Relaxed structures from a DFT study of N on O's site near the interface of amorphous HfO2 on amorphous InGaZn4O7

They can include metastable forms and reference structures, such as a clean host or a free molecule. Learned potentials proposed many of the starting structures, and made any amorphous part.

A periodic cell (Ga22Hf80In22NO313Zn88, charge +5), relaxed in HSE06:
526
Lattice="11 11 0 -11 11 0 0 0 26.5684" pbc="T T T"
O -6.561 8.574 0.079
O 4.387 8.555 0.091
O -0.027 7.061 0.542
O 2.947 6.383 0.64
O 3.028 17.433 0.623
O 0.019 18.079 0.584
O 6.743 8.944 0.941
O -1.275 9.44 0.947
In 1.49 13.523 0.897
O -1.273 20.44 0.897
In 1.276 2.524 0.988
O -4.261 8.924 1.006
Zn -3.644 7.063 1.147
Zn 0.147 10.759 1.101
Zn 0.127 21.745 1.141
O -9.053 9.993 1.174
Zn -3.598 18.131 1.196
O -4.816 5.513 1.329
O 1.894 9.939 1.346
Zn -8.091 8.35 1.403
O 1.316 15.494 1.446
O -4.829 16.639 1.413
O 1.151 4.488 1.528
Zn 2.874 8.334 1.458
O 5.121 10.949 1.507
O -5.799 11.016 1.511
Zn -5.014 12.813 1.522
Zn 5.901 12.755 1.465
In 7.995 10.454 1.609
In -2.992 10.423 1.683
O -0.127 12.577 2.024
Zn 4.45 17 2.007
O -0.205 1.49 2.129
Zn 4.399 6.034 2.05
Zn -7.665 11.085 2.121
Zn -0.822 7.853 2.213
Zn 3.285 11.039 2.185
Zn -0.796 18.867 2.219
O -3.152 12.398 2.278
O 7.78 12.373 2.342
O 2.624 12.846 2.503
O -8.416 12.851 2.49
Zn -5.48 9.129 2.621
Zn 5.517 9.127 2.58
O 5.366 14.226 2.554
O -5.628 14.274 2.6
O -2.124 4.073 2.739
Zn -4.098 4.337 2.736
O -2.117 15.115 2.685
O -2.571 7.22 2.803
Ga -1.69 13.359 2.778
Zn -4.091 15.388 2.756
O -2.537 18.245 2.83
Ga -1.761 2.312 2.874
O -6.812 7.798 2.858
O 4.176 7.812 2.89
Zn 1.479 16.17 3.207
Zn 1.443 5.189 3.253
O 3.42 5.416 3.642
O -3.964 9.95 3.626
O 7.037 9.926 3.59
O 3.463 16.409 3.621
O 0.094 6.529 3.675
Zn 0.982 12.852 3.749
O 0.127 17.503 3.669
Zn 0.965 1.841 3.802
In -7.29 14.208 3.752
In 3.739 14.209 3.755
O -0.753 9.187 3.94
O -0.705 20.179 3.92
O -7.024 10.552 3.964
O 3.988 10.564 4.011
In -1.98 5.693 4.153
In -1.945 16.693 4.154
Zn -5.246 11.239 4.421
Zn 5.784 11.237 4.404
O 1.728 14.539 4.431
O 1.714 3.53 4.455
Zn -2.763 8.706 4.521
Zn 8.24 8.702 4.501
O -1.035 12.885 4.509
O -1.054 1.862 4.583
O -3.93 4.879 4.637
O 2.168 8.364 4.598
Ga 3.587 18.022 4.64
O 2.186 19.359 4.578
Ga 3.567 7.027 4.673
O -3.889 15.872 4.654
Ga 0.383 7.969 4.797
Zn 10.163 10.925 4.776
Zn -0.846 10.954 4.75
Ga 0.409 18.945 4.793
O -5.998 13.073 5.036
O 5.028 13.08 5.038
O -9.713 11.302 5.125
O 1.277 11.306 5.107
Ga -8.254 10.028 5.172
Ga 2.739 10.033 5.188
Zn -4.644 14.364 5.509
Zn 6.371 14.369 5.529
O -2.73 7.183 5.693
O -5.945 7.411 5.673
O 5.056 7.391 5.687
O -2.703 18.185 5.687
Zn 1.046 4.692 5.94
O -0.953 4.966 5.876
Zn 1.061 15.684 5.92
O -0.935 15.958 5.871
Zn -4.494 6.153 6.094
O -2.121 10.403 6.102
O 8.885 10.366 6.114
Zn -1.428 14.067 6.117
Zn -4.468 17.155 6.095
Zn -1.432 3.076 6.159
O 2.404 17.103 6.247
O 2.397 6.107 6.254
O -5 10.861 6.393
O 6.015 10.862 6.383
O 0.078 7.934 6.598
O 0.096 18.926 6.592
Ga 1.185 1.358 6.678
Zn 5.379 8.988 6.733
Ga 1.19 12.347 6.667
O -3.23 13.421 6.733
Zn -5.647 8.986 6.758
Zn -6.329 12.326 6.787
Zn 4.681 12.325 6.779
O 7.77 13.42 6.755
O -7.695 9.515 6.882
O 3.306 9.491 6.889
Ga -3.319 11.516 6.938
Ga 7.698 11.505 6.936
O 0.473 13.993 6.935
O -5.645 15.515 6.887
O 5.356 15.523 6.902
O 0.477 3.008 6.951
In -1.547 6.565 7.34
In -1.524 17.562 7.336
Zn -0.822 9.577 7.36
O -8.147 12.137 7.415
O 2.861 12.118 7.395
Zn -0.795 20.562 7.388
Zn 3.714 5.311 7.495
Zn 3.704 16.303 7.5
Zn 1.991 7.678 7.559
Zn 1.987 18.668 7.567
O 0.077 0.323 7.716
O 0.099 11.305 7.722
O -3.374 5.531 8.006
O -3.356 16.52 7.973
O 6.371 8.344 8.334
O -4.675 8.346 8.366
In -4.42 14.673 8.417
In 6.578 14.675 8.438
Ga -8.33 10.473 8.473
Ga 2.683 10.46 8.471
O -5.76 13.04 8.513
O 5.239 13.04 8.517
Zn 0.645 3.902 8.747
O -0.326 5.582 8.748
O -1.635 8.397 8.73
O -3.288 11.271 8.744
O 7.714 11.266 8.743
Zn 0.645 14.88 8.736
O -0.317 16.563 8.742
O 3.495 6.908 8.847
O -1.593 19.385 8.763
O 1.451 20.119 8.832
O 2.613 4.168 8.893
O 1.472 9.097 8.852
O 2.613 15.158 8.892
O 3.471 17.909 8.86
Zn -7.683 13.374 9.213
Zn 3.324 13.367 9.222
Zn 4.659 8.363 9.41
Ga 0.241 0.938 9.454
Zn -6.383 8.368 9.469
Ga 0.276 11.914 9.461
In -4.276 6.466 9.618
O -6.809 10.268 9.601
O 4.23 10.256 9.574
Zn -5.257 11.544 9.607
Zn 5.788 11.525 9.568
In -4.236 17.468 9.581
In -3.322 9.349 9.785
In 7.732 9.355 9.792
O -8.958 11.793 9.83
O 2.079 11.774 9.824
O -0.293 2.609 9.851
O -0.239 13.585 9.878
O -5.64 15.928 10.014
O 5.334 15.913 10.032
In -0.111 8.916 10.231
In -0.059 19.954 10.297
In 3.316 5.516 10.434
O -0.843 10.854 10.393
O 10.112 10.882 10.383
Zn -2.74 12.382 10.385
Zn 8.271 12.377 10.429
O -3.632 14.147 10.383
O 7.365 14.138 10.412
In 3.286 16.51 10.443
Ga -0.737 5.922 10.476
Ga -0.707 16.932 10.47
O 6.096 8.004 10.82
O -2.586 6.124 10.883
O -4.961 7.997 10.864
O -2.558 17.14 10.87
O 0.501 7.149 11.063
O -4.085 10.995 11.075
O 6.929 10.995 11.081
O -6.949 13.133 11.05
O 4.041 13.123 11.069
O 0.543 18.136 11.059
Zn -5.43 14.375 11.34
Zn 5.562 14.358 11.347
O -2.104 8.869 11.471
In -7.691 11.031 11.52
In 3.401 11.017 11.499
O -2.058 19.884 11.499
Zn -2.584 4.281 11.648
Zn -2.563 15.287 11.599
O -0.584 4.584 11.746
O -0.563 15.572 11.736
Zn -0.211 2.661 11.806
Zn -0.193 13.639 11.836
O -9.418 9.855 11.941
O 1.682 9.852 11.936
O 2.292 4.657 12.077
O 3.723 6.929 12.059
Zn 2.067 7.98 12.075
O 2.292 15.593 12.086
O 3.689 17.913 12.081
Zn 2.056 19.007 12.144
Zn -1.632 10.631 12.195
Zn 9.421 10.642 12.233
O -1.911 12.63 12.22
O 9.101 12.63 12.286
Zn -8.255 13.734 12.426
Zn -2.743 7.386 12.524
Ga 5.181 7.989 12.474
Zn 2.752 13.672 12.488
Zn -2.725 18.398 12.521
Ga -5.859 7.978 12.559
O -6.325 9.77 12.568
O 4.73 9.758 12.562
Zn -4.656 10.793 12.903
Zn 6.376 10.801 12.922
Zn 0.605 16.498 13.042
O 1.027 1.912 13.062
Zn 0.571 5.513 13.068
O -5.851 15.063 13.136
O 0.993 12.839 13.177
O 5.155 15.024 13.15
O -4.504 7.038 13.43
O 6.485 7.081 13.429
Zn 1.036 10.841 13.54
O -7.308 12.002 13.456
O 3.755 11.972 13.459
O -2.812 15.144 13.53
Zn 3.535 16.184 13.535
O -2.809 4.131 13.589
Zn 3.519 5.217 13.563
O 1.377 7.252 13.724
Zn -9.967 10.96 13.697
O -4.487 12.644 13.697
Ga -2.772 13.308 13.742
O -0.803 10.026 13.835
O 6.564 12.621 13.769
Ga 8.278 13.298 13.832
O 1.351 18.205 13.756
O -1.472 6.694 13.861
O -1.483 17.735 13.879
O -0.802 21.056 13.902
Zn -4.517 5.083 14.017
Zn -4.498 16.114 13.97
Zn -0.301 8.171 14.27
O -3.886 9.615 14.275
O 7.151 9.626 14.302
Zn -0.284 19.197 14.294
O 2.995 3.304 14.444
O 2.997 14.227 14.472
Zn -6.936 10.319 14.588
Hf -6.181 13.277 14.635
O -0.019 4.354 14.679
O -6.516 8.283 14.723
Zn 4.045 10.36 14.651
Hf 4.851 13.27 14.664
O 0 15.378 14.687
O 4.446 8.38 14.801
O -8.848 9.84 14.915
O 2.06 10.053 15.048
O -1.777 12.498 15.041
Hf 1.19 2.798 15.066
Hf 1.153 13.823 15.103
O 9.261 12.553 15.185
Hf -1.705 5.311 15.339
Hf -2.292 10.346 15.324
Hf -1.682 16.358 15.348
O 3.138 16.868 15.319
O 3.096 5.924 15.375
Hf 2.511 7.864 15.372
Hf 8.72 10.394 15.375
Hf 2.533 18.805 15.378
Hf -4.529 7.86 15.493
Hf 6.493 7.914 15.483
O -3.722 5.939 15.634
O -3.706 16.964 15.604
O 0.927 0.991 15.722
O -6.184 11.726 15.977
O 4.785 11.762 16.044
O 5.235 14.844 15.966
O -5.808 14.853 15.954
O 0.587 7.983 16.1
O -2.551 8.376 16.073
O 0.589 19.039 16.143
O -2.562 19.406 16.139
O -2.718 14.833 16.186
O -2.757 3.822 16.27
O 0.62 12.373 16.323
O -0.776 10.073 16.585
O -3.387 11.442 16.62
O 7.549 11.492 16.613
O -0.816 21.089 16.68
O 1.954 3.411 16.894
Hf -9.726 10.325 16.869
O 1.979 14.501 16.87
Hf 3.489 4.767 16.983
O -5.687 6.527 16.992
O 5.339 6.533 16.971
O -5.14 9.07 17.012
O 5.871 9.112 17.015
Hf 1.234 10.404 16.982
Hf -2.083 13.08 17.033
Hf 3.54 15.766 16.962
O -1.189 6.063 17.149
O -8.141 8.773 17.18
O 2.828 8.761 17.216
Hf 8.774 13.112 17.2
O -1.169 17.094 17.172
Hf -4.351 15.729 17.289
Hf -4.363 4.72 17.372
Hf -0.959 8.085 17.386
Hf -0.972 19.116 17.453
Hf -5.153 11.027 17.611
Hf 5.843 11.085 17.677
O -0.681 3.512 18.022
O -0.702 14.541 17.999
Hf 4.466 7.955 18.114
O -9.033 11.691 18.129
O -3.708 13.751 18.112
Hf -6.581 7.921 18.183
O 2.031 11.647 18.299
O 7.257 13.838 18.317
O 2.975 17.22 18.271
O -0.877 1.066 18.376
O 3.01 6.173 18.375
O -0.98 12.048 18.422
Hf 0.962 13.312 18.417
O -6.077 15.236 18.427
O 4.899 15.253 18.454
Hf 0.941 2.287 18.567
O 0.284 9.389 18.626
O 0.32 20.415 18.637
O -3.299 5.822 18.777
O -3.318 16.757 18.763
O -2.243 8.632 18.918
O -6.351 9.872 18.916
O 4.672 9.882 18.943
O -2.239 19.603 19.049
O -3.64 11.107 19.104
O 7.431 11.226 19.087
Hf -1.398 5.061 19.177
O -5.954 12.444 19.155
O 5.052 12.481 19.192
Hf -1.425 16.077 19.164
O 2.288 14.745 19.338
O 2.287 3.703 19.414
O 0.347 6.816 19.377
Hf 9.343 10.609 19.536
O 0.366 17.904 19.499
Hf -1.703 10.591 19.619
O -5.368 7.375 19.789
O 5.593 7.436 19.8
Hf -3.74 12.984 19.976
Hf -6.8 14.204 19.957
Hf 4.181 14.216 20.027
Hf 1.95 16.691 20.006
Hf 1.846 5.628 20.09
Hf -3.342 7.546 20.188
O -2.301 3.532 20.345
Hf 1.01 8.717 20.343
Hf 7.207 12.974 20.306
O -2.326 14.556 20.262
Hf -3.399 18.561 20.369
Hf 1.076 19.79 20.351
Hf -6.665 10.912 20.529
Hf 4.285 10.98 20.511
O 0.544 12.992 20.505
O 2.85 18.634 20.517
O 0.665 1.877 20.575
O -0.055 4.601 20.716
O 2.674 7.54 20.705
O 2.38 10.227 20.691
O -8.624 10.414 20.695
O -0.007 15.651 20.716
O -1.998 6.319 20.911
O 8.933 12.018 20.923
O -2.123 12.141 20.899
O -5.052 14.24 20.948
O -1.99 17.338 20.977
O -0.285 21.196 21.046
O -0.159 10.303 21.064
O 5.903 14.415 21.071
O 3.263 12.663 21.166
O 3.639 16.041 21.165
O 3.693 4.998 21.271
O -2.648 9.436 21.297
O -7.42 12.689 21.417
O 8.019 9.309 21.491
O 6.028 11.601 21.453
Hf -0.967 2.641 21.579
Hf -6.301 7.275 21.625
Hf 4.577 7.389 21.575
O -4.862 11.611 21.55
Hf -1.021 13.75 21.584
O -6.129 9.392 21.756
O 4.807 9.364 21.817
Hf 1.503 11.728 21.785
O -0.029 7.887 22.03
O -4.248 7.813 22.106
Hf -9.294 11.825 22.059
O 0.059 19.053 22.138
O 1.382 5.822 22.291
O 6.508 7.173 22.279
Hf -0.501 16.953 22.267
O 1.557 17.029 22.25
Hf -0.819 5.82 22.46
Hf -4.26 9.842 22.562
O -5.339 5.811 22.715
Hf 6.519 10.197 22.728
Hf -5.147 13.301 22.733
O 7.821 13.479 22.688
O 1.618 3.073 22.898
Hf -0.989 9.677 22.891
Hf 9.833 9.839 22.873
O -0.16 1.057 22.992
O -0.205 12.241 22.955
O -3.22 13.33 23.019
O 1.545 14.354 23.012
Hf 6.509 15.002 22.957
Hf 2.823 4.538 23.101
O 1.428 9.655 23.08
O -1.17 15.267 23.096
O -4.456 15.512 23.081
Hf 2.963 15.625 23.097
O -0.746 3.88 23.194
O -9.178 9.827 23.175
O 3.64 7.167 23.347
O -2.76 5.433 23.41
O -7.351 7.446 23.379
Hf 1.57 7.589 23.416
Hf 1.633 18.818 23.502
O -2.639 10.695 23.587
O 8.26 10.844 23.616
O 4.574 14.388 23.579
O -2.079 8.119 23.742
O -6.656 14.292 23.738
O 2.276 11.958 23.78
O -2.107 19.12 23.792
N -3.764 15.942 23.945
Hf -3.863 7.018 24.096
O -8.697 12.076 24.075
O 5.75 11.585 24.22
Hf 7.118 7.27 24.286
O -5.215 11.96 24.301
O -4.803 8.972 24.424
O -0.006 6.683 24.46
O 6.099 8.949 24.468
O 0.087 17.689 24.5
Hf 0.473 2.377 24.575
Hf 0.669 13.317 24.563
Hf -3.001 12.225 24.714
Hf 7.723 12.487 24.712
O -0.19 20.617 24.719
O 2.418 5.604 24.797
O 2.6 16.623 24.807
Zn -1.894 4.103 24.882
O -0.293 9.688 24.863
Hf 4.085 12.834 24.87
Hf 1.819 10.351 25.047
O 7.177 14.552 24.971
Zn -1.541 15.104 25.03
O -3.515 15.169 24.96
O -1.477 2.033 25.142
O 5.59 6.159 25.238
O 2.149 8.331 25.226
Hf -9.12 10.402 25.233
Hf -7.055 12.973 25.246
O -1.377 13.152 25.243
O -5.332 6.103 25.283
Hf -7.023 7.107 25.436
O 2.132 19.335 25.382
Hf 3.84 7.093 25.49
O 2.482 13.805 25.647
O -0.084 4.069 25.74
Hf -1.127 8.036 25.681
O 3.677 10.949 25.679
O 0.236 15.065 25.67
Hf -1.03 19.031 25.666
O 2.331 3.02 25.825
O -7.222 11.02 25.811
O -2.818 7.012 25.925
O -2.736 17.982 25.979
Hf -5.366 10.092 26.147
Hf 5.541 10.162 26.145
O 0.853 11.834 26.09
O 0.767 0.888 26.151
O -3.624 11.219 26.339
O 7.283 11.336 26.346
O 5.188 13.522 26.345
Zn 5.943 15.359 26.309
Hf 1.077 5.561 26.399
O -5.656 13.767 26.432
Zn -5.176 15.582 26.416
Hf 1.223 16.679 26.381
